Crystal; Space group; Case; Functional; Remark; Result
a stack of WS2, MoS2 and WS2 (bottom to top) in AbA BcB CaC stacking; -; sites lettered from the bottom, anions in capitals, strained to a common lattice; r2SCAN+rVV10; not checked against measurements; "CBM weight on layer 2 from the bottom 100 %; CBM weight on layer 3 from the bottom 0.00 %"
substrate-free HfO2 film 8 cation layers thick, cut parallel to the (112) plane of the tetragonal P42/nmc crystal; -; top and bottom surfaces each with 3 HF added per 36 Å², Miller indices of the 3.6 × 3.6 × 5.2 Å cell; r2SCAN+rVV10; "not checked against measurements; it may have no barrier to the lower form; sensitive to the arrangement of H; only metastable; the k-mesh can miss a band edge"; mean electron affinity χ of the two faces, referenced to the bulk conduction band minimum 2.75 eV
the reaction RuO(hfac)* → Ru(hfac)* + O* on Ru(0001); -; hfac: hexafluoroacetylacetonate; harmonic transition-state theory on RPBE//rev-vdW-DF2; -; "log10(k1/s⁻¹), forward step, T = 200 °C 7.4; log10(k1/s⁻¹), forward step, T = 300 °C 8.3; log10(k1/s⁻¹), forward step, T = 400 °C 9.0; lg(k_rev/s⁻¹) at 300 °C, site-normalised, unit coverages 6.7"
amorphous In-Ga-Zn oxide (In:Ga:Zn = 3:1:1); -; "In atom (neighbours O at 2.06, 2.13, 2.14, 2.16 and 2.31 Å; nearest metal Zn at 3.05 Å; 4.32 Å from the defect) at an O vacancy (charge +1; the missing O was bonded to 2 In and 2 Zn; nearest metals Zn at 1.7 Å, In at 2.1 Å, Zn at 2.3 Å, In at 2.4 Å and In at 3.8 Å)"; HSE06 on r2SCAN geometries; "a learned potential made the glass; it may ionize in a larger cell; this form is never the stable one in HSE06"; "s-orbital spin population in the atom's PAW sphere 0.003 electrons; p component of the local spin magnetization in the PAW sphere 0.002 electrons; atomic d spin population ρd within the PAW radius 0.001 electrons"
(OH + H)/Si(100)-(2×1) (one pair per dimer, all OH on one side of the row); -; "C atom (in CHF2; bonded to H and 2 F, and to O of the surface) of reacted CF2 (turned into CHF2 (with H from the slab, on O)), coverage 0.85 × 10¹⁴ cm⁻²"; HSE06 ΔSCF on r2SCAN+rVV10 geometries; "not checked against measurements; other products may be lower; less sure, as electrons probably drifted into a level that the hole pulls down"; XPS chemical shift of C 1s vs. C bonded to 2 F in CF2(g) -3.00 eV
zinc-blende ZnTe; -; C_{i} defect; DD-RSH-CAM; "a lower state may be missing; this method missed its lab check"; lowest stable defect charge state -2 e
polar orthorhombic (Pca21) Hf0.5Zr0.5O2 with La on 6.25% of the cation sites and compensating vacancies on 1.56% of the O sites; -; +1% biaxially strained (111) film, disorder represented by a single Hf15Zr15La2O63 SQS, concerted polarization flip along the tetragonal pathway; r2SCAN+rVV10; the tetragonal structure is no minimum here, so the path may pass by others; "volume per cation at the transition state 34.41 Å³; calculated energy gap (at the transition state) 3.8 eV"
amorphous hydrogenated silicon carbonitride (a-SiCN:H) containing 21 at.% hydrogen (Si46N32C26H28 model); -; reaction Si-N + NH3 → Si-NH2 + H-N of one molecule with one Si-N bond, at one 1.79 Å bond picked for a low transition state and for a low product, with the attacked Si bonded to 1 H and 3 N, and the leaving N to 3 Si at angles of 89° and 120° to the bond, with the molecule beside it, before it reacts; r2SCAN+rVV10; the glass is a bond-switching model; "Si(attacked)–N(leaving) distance 2.04 Å; d(Si–N) between the attacked atom and the N from the molecule 1.93 Å; separation between the incoming molecule's N and the transferred H 1.03 Å; distance between the leaving-group nitrogen and the transferring hydrogen 2.56 Å"
amorphous Si3N4, surface groups: 4.3 NH2/nm² + 4.3 NH/nm²; -; "Mo(CO)6 adsorbed on a full inhibitor layer of butylamine (bound by BuNH2 → C4H11N*; 1.7 per nm²), less one molecule per cell,, 1.16 nm² of surface per supercell"; transition-state theory on ωB97M-V//r2SCAN+rVV10; "not checked against measurements; one patch of a glass that a learned potential made; the slab has a lower form; with estimated vibrations"; "Ea(molecular desorption, 250 °C) in the Arrhenius rate law 0.56 eV; log10(k_des/s⁻¹) for molecular desorption at 150 °C 9.7; log10(k_des/s⁻¹) for molecular desorption at 250 °C 11.0; log10(k_des/s⁻¹) for molecular desorption at 350 °C 11.9"
reaction Co(NH2)2(g) + e⁻ → Co(NH2)⁺(g) + NH2⁻(g) + e⁻; -; -; CCSD(T)//ωB97X-D3(BJ); not checked against measurements; thermodynamic threshold (T = 0 K) 10.24 eV
gas-phase dissociative ionization e⁻ + IrCp(CO)(PF3) → Ir(CO)(PF3) + Cp⁺ + 2 e⁻; -; -; ωB97M-V//ωB97X-D3(BJ); not checked against measurements; thermodynamic threshold (T = 0 K) 12.56 eV
Mo(110) with one threefold-site O atom per two top-layer Mo atoms (2×1 periodicity); -; "C atom (bonded to 3 H and C; one of 2 alike) of intact adsorbed 3-hexyne, coverage 0.89 × 10¹⁴ cm⁻²"; r2SCAN ΔSCF on r2SCAN+rVV10 geometries; "its lab check passed, but had no case like this; a bond of the surface opens"; binding energy Eb of the carbon 1s level with respect to the Fermi energy after calibration to one experimental line 284.37 eV
(111) surface of rhodium with one adatom; -; reaction Rh* + 2 HCl(g) + PMe3(g) → RhCl2(PMe3)(g) + H2(g) at the added Rh atom (originally bonded to 3 Rh), periodic surface cell, 1.55 nm² in area; rev-vdW-DF2//r2SCAN+rVV10; "not checked against measurements; its electronic state is in doubt; r2SCAN+rVV10's magnetism here may be an artefact"; ΔE_overall per atom removed -1.38 eV
wurtzite AlN containing 25 at.% ytterbium relative to total cations; -; zero external stress, random alloy modelled by one Al36Yb12N48 SQS; r2SCAN+rVV10; -; "average Born effective charge of Al perpendicular to the c axis 2.60 e; average Born effective charge of Al, ∥ c 2.71 e; average Born effective charge of Yb perpendicular to the c axis 2.93 e; average Born effective charge of Yb, ∥ c 3.23 e; average Born effective charge of N perpendicular to the c axis -2.68 e; average Born effective charge of N, ∥ c -2.84 e"
amorphous In-Ga oxide (In:Ga = 2:1); -; Ga atom (bonded to 5 O at 1.86 to 2.27 Å), defect-free, quenched sample 2; HSE06 on r2SCAN geometries; "such values missed their lab check; a learned potential made the glass"; ⁷¹Ga quadrupole coupling constant (C_Q) -16.0 MHz
reaction Ru(EtCp)* + H* → Ru* + EtCpH* on Al-terminated RuAl(100); -; EtCpH: 1-ethylcyclopentadiene; rev-vdW-DF2; "this method missed its lab check; the saddle is only one stage's, and another may be higher; a much lower path may exist; DFT didn't follow the whole path"; energy barrier measured from the isolated adsorbed reactants 2.62 eV
gaseous SiH(NsBu2); -; name: (di-sec-butylamido)hydridosilicon; PBE0-D3(BJ)//ωB97X-D3(BJ); "not checked against measurements; more diffuse functions might bind the anion more"; "EA (adiabatic) 0.24 eV; vertical electron detachment energy of the anion 0.36 eV"
cuprite Cu2O; -; Ni_{Cu} defect, atoms exchanged with reservoirs of the pure elements; DFT-HSE06; "a hybrid suits this metal reservoir poorly; not checked against measurements"; "defect formation energy with EF halfway between the VBM and CBM -0.08 eV; favored charge state for the Fermi level at the gap center 0.00 e; E_f(q = +1, EF = E_VBM) -0.38 eV; E_f(q = 0, EF = E_VBM) -0.08 eV; E_f(q = -1, EF = E_VBM) 1.87 eV"
H2O impurity (one molecule, intact or as two OH) in underdense amorphous InGaZnO4 (5.53 g/cm³); -; at a site beside a void where it rests at charge 0 as two hydroxyls, with O bonded to Ga at 1.87 Å, Zn at 1.94 Å, and O bonded to Zn at 2.02 Å, Zn at 2.02 Å, In at 2.42 Å; DFT-HSE06; "a learned potential made the glass; not checked against measurements, and a related check on crystals missed; one site in one model"; total energy of the two-hydroxyl configuration minus that of the molecular configuration -0.01 eV
clean Pd(111) surface; -; etch step SF6(g) → F (on 1 Pd) + F (on 3 Pd) + SF4 (on 1 Pd), where the SF4 is held only through its F, with no bond from its S to the surface (SF6 breaking its S-F bond), periodic surface cell, 1.05 nm² in area; transition-state theory on rev-vdW-DF2//r2SCAN+rVV10; "not checked against measurements; its electronic state is in doubt"; "log10(rate/s⁻¹) per free site, from the gas at 1 Torr and 25 °C -1.1; log10(rate/s⁻¹) per free site, from the gas at 1 Torr and 250 °C 1.3; log10(rate/s⁻¹) per free site, from the gas at 1 Torr and 600 °C 3.0; log10 of the surface reaction rate constant in s⁻¹ at 25 °C, from the adsorbed state 6.6; log10 of the surface reaction rate constant in s⁻¹ at 250 °C, from the adsorbed state 9.9"
Ge–Si bond cleavage in Ge(OH)2F-SiH3 (a cluster model of SiGe) by HF in aqueous solution; -; plus 3 explicit H2O, etchant conc. 1 M, proceeding associatively; ωB97M-V/SMD//B3LYP-D4; "this method missed its lab check; ωB97M-V's barriers for Ge and SiGe are far above those from measured etch rates"; "activation free energy at 25 °C (largest rise from the reactants or any earlier minimum) 192.2 kJ mol⁻¹; base-10 logarithm of the per-bond Eyring rate in s⁻¹ at 25 °C and an etchant concentration of 1 mol L⁻¹ -20.9; log_10 of the per-bond second-order Eyring rate constant (M⁻¹ s⁻¹) at 25 °C in the dilute limit -20.9"
zinc-blende SiGe; F-43m; N on Si's site, an ordered alloy, charge 0, spin 1/2, about Td symmetry, nucleus: Si with 4 Ge at 2.39 to 2.44 Å, 2.44 Å from the atom with the most spin, mean of 12 alike; r2SCAN on HSE06 geometries; "rough, as it's sensitive to the k-mesh; the isotropic part lacks core polarization"; "isotropic hyperfine interaction with the ²⁹Si nucleus -5.27 MHz; anisotropic HF interaction constant b for ²⁹Si (defined by A∥ = a + 2b) -0.96 MHz"
Re(OH)(g) dissociating to Re(g) and OH(g); -; -; PBE0-D3(BJ)//ωB97X-D3(BJ); "not checked against measurements; includes a large, rough spin-orbit shift"; BDE(0 K) 3.60 eV
gas-phase ion-pair formation e⁻ + ZrCl3(dmp) → ZrCl2(dmp)⁺ + Cl⁻ + e⁻; -; dmp: 3-dimethylaminopropyl; B2GP-PLYP-D3(BJ)//ωB97X-D3(BJ); not checked against measurements; thermodynamic threshold (T = 0 K) 7.00 eV
gaseous B(CH2Ph)Cl2; -; name: (benzyl)dichloroborane; B2GP-PLYP-D3(BJ)//ωB97X-D3(BJ); not checked against measurements; "EA (adiabatic) 0.27 eV; vertical electron detachment energy of the anion 1.25 eV"
interstitial F in an amorphous SiO2 stack with Mo(110) electrodes on both sides and 1.8 extra O per nm²; -; 2.8 Å deep in the electrode from interface 1, areal density 8.9×10¹³ cm⁻²; DFT-r2SCAN; "one site in one model; includes a wider rearrangement of the stack; only its sign was checked against measurements"; change in the barrier to electrons at the gate electrode (positive when the effective work function goes up) -0.07 eV
polar orthorhombic ZrO2 (space group 29) with a cation-site Ge fraction of 6.25%; -; -2% biaxially strained (001) film, disorder represented by a single Zr30Ge2O64 SQS, concerted polarization flip along the tetragonal pathway; r2SCAN+rVV10; -; "volume per cation at the transition state 32.96 Å³; calculated energy gap (at the transition state) 4.4 eV"
ZB InP; -; Nb_{In} defect; DD-RSH-CAM; -; "nearest-neighbour Nb–P distance, charge state +2 2.38 Å; Δr(Nb) from the lattice site, q = +2 0.08 Å; nearest-neighbour Nb–P distance, charge state +1 2.44 Å; Δr(Nb) from the lattice site, q = +1 0.07 Å; nearest-neighbour Nb–P distance, charge state 0 2.46 Å; Δr(Nb) from the lattice site, q = 0 0.06 Å"
YNi4Si; Cmmm; with the a axis shorter than b; DFT-PBEsol; not checked against measurements; "areal ballistic conductance for transport normal to the (111) plane 0.680 ×10¹⁵ S/m²; orientation-averaged ballistic conductance per unit area 0.692 ×10¹⁵ S/m²"
a-In–Ga–Zn–O with cation ratio In:Ga:Zn = 4:2:3; -; "In atom (neighbours O at 2.05, 2.07, 2.14, 2.17 and 2.32 Å; nearest metal Ga at 3.02 Å; 2.72 Å from the defect) at interstitial H (charge +1; as a hydroxyl; nearest metals Zn at 2.3 Å, Zn at 2.4 Å, In at 2.7 Å, In at 2.8 Å and Ga at 2.9 Å)"; r2SCAN ΔSCF; "not checked against measurements; a learned potential made the glass; the structure isn't a minimum in HSE06; includes a lasting rearrangement of the glass; without the cell's charged background, about 0.2 eV higher per unit of positive charge"; core-electron binding energy shift ΔCEBE of In 3d from the In mean in the defect-free film 0.31 eV
H-substituted SnO2 (P42/mnm, 1.04% of the O sublattice, dopant concentration 5.7×10²⁰ cm⁻³); -; non-SOC calculation, ordered array of neutral impurities, host at its undoped r2SCAN lattice constants; TASK on r2SCAN geometries; the same calculation in HSE06 missed its lab check; "Fermi level relative to the valence band maximum 3.486 eV; upward shift of the absorption onset energy 0.962 eV; optical effective mass of electrons m*_opt 0.406 m0; bare plasma energy 1.40 eV"
bare Cu(100) surface; -; ordered monolayer of the carboxylic acid C5H10O2 (R-COOH → RCOO* + ½ H2, R = butyl), Γ = 5.26 molecules nm⁻², 2/cell; BEEF-vdW on rev-vdW-DF2 geometries; "this kind of calculation missed its lab check; such changes were mostly too negative"; ΔΦ -0.71 eV